Calculated properties

Within PBE, In2AlN2Sb (space group I-4m2) (remark: doubtful) is found to have an electronic DOS in a window of about ±0.2 eV centered on the Fermi energy of 0.308 states/eV per atom.

GeSe2 (space group P-3m1) was studied in rev-vdW-DF2, where its electronic DOS in a window of about ±0.2 eV centered on the Fermi energy equals 0.318 states/eV per atom, its average band velocity magnitude at EF equals 3.342 10⁵ m/s, its G_Hill equals 16.42 GPa, its Young's modulus E in the Hill approximation equals 42.60 GPa, its C11 equals 101.8 GPa and its C12 equals 41.30 GPa. As measured, GeSe2 (amorphous) has a shear modulus of 11 GPa and a Young's modulus of 27.5 GPa.

Within PBE, rhombohedral double perovskite Ba2LaIrO6 (biaxial ε∥ = +1.2%, (0001) plane) is found to have an electronic DOS in a window of about ±0.2 eV centered on the Fermi energy of 0.363 states/eV per atom, a spin polarization around the Fermi energy of -96.72 %, a maximum local spin moment of 0.870 Bohr magnetons, an E_strain of 2.204 meV per atom and a mean biaxial stress (tension positive) of 1.934 GPa.

PdAu5Sn2 (space group Pmm2) was studied in PBE, where its electronic DOS in a window of about ±0.2 eV centered on the Fermi energy equals 0.291 states/eV per atom.

Within PBEsol, Ni2GeSi (space group Pmc2_1) (biaxial ε∥ = +1%, (010) plane) is found to have an electronic DOS in a window of about ±0.2 eV centered on the Fermi energy of 0.269 states/eV per atom, an E_strain of 1.997 meV per atom and a mean biaxial stress (tension positive) of 2.518 GPa.

Within PBE, FeCoB2 (space group P2_1/m) is found to have an electronic DOS in a window of about ±0.2 eV centered on the Fermi energy of 0.647 states/eV per atom, a spin polarization around the Fermi energy of -67.45 % and a maximum local spin moment of 1.024 Bohr magnetons.

Within revPBE, PtNiSi (space group F-43m) (P = 10 GPa) is found to have an electronic DOS in a window of about ±0.2 eV centered on the Fermi energy of 0.601 states/eV per atom and an average band velocity magnitude at EF of 6.752 10⁵ m/s.

AgCuCo (space group P3m1) was studied in LAK (remark: not the ground state), where its electronic DOS in a window of about ±0.2 eV centered on the Fermi energy equals 0.517 states/eV per atom, its average band velocity magnitude at EF equals 5.310 10⁵ m/s, its spin polarization around the Fermi energy equals -50.03 % and its maximum local spin moment equals 2.047 Bohr magnetons.

Within PBE, a nanosheet of SnCuO2 (+1.6% uniaxial strain along the shortest lattice vector, other dimensions fixed) (remark: doubtful) is found to have an electronic DOS in a window of about ±0.2 eV centered on the Fermi energy of 0.239 states/eV per atom.

TaRu (space group P4/mmm) (+1% biaxial strain in the (001) plane) was studied in PBE, where its electronic DOS in a window of about ±0.2 eV centered on the Fermi energy equals 1.042 states/eV per atom, its average band velocity magnitude at EF equals 4.606 10⁵ m/s, its E_strain equals 3.586 meV per atom and its mean biaxial stress (tension positive) equals 3.464 GPa.

WC-type NbN (space group P-6m2) (biaxial ε∥ = +1.2%, (10-10) plane) was studied in LDA, where its electronic DOS in a window of about ±0.2 eV centered on the Fermi energy equals 0.110 states/eV per atom.

hcp Ag (space group P63/mmc) was studied in PBE, where its electronic DOS in a window of about ±0.2 eV centered on the Fermi energy equals 0.293 states/eV per atom and its average band velocity magnitude at EF equals 13.16 10⁵ m/s.

Within PBE+rVV10L, SnGe (space group Imm2) (biaxial ε∥ = +0.5%, (001) plane) is found to have an electronic DOS in a window of about ±0.2 eV centered on the Fermi energy of 0.064 states/eV per atom.

nickeline (NiAs) (space group P63/mmc) (at 5 GPa) was studied in PBEsol, where its electronic DOS in a window of about ±0.2 eV centered on the Fermi energy equals 0.527 states/eV per atom and its melting temperature equals 1266 K. When NiAs (P63/mmc) at ambient pressure is measured, the melting point is 968 °C.

Within PBE, RbRu2Ge2 (space group Fddd) (biaxial ε∥ = +1%, (100) plane) (remark: doubtful) is found to have an electronic DOS in a window of about ±0.2 eV centered on the Fermi energy of 0.523 states/eV per atom.

Within LAK, Ti2CN (space group P4/mmm) (P = 6 GPa) is found to have an electronic DOS in a window of about ±0.2 eV centered on the Fermi energy of 0.301 states/eV per atom and an average band velocity magnitude at EF of 6.358 10⁵ m/s.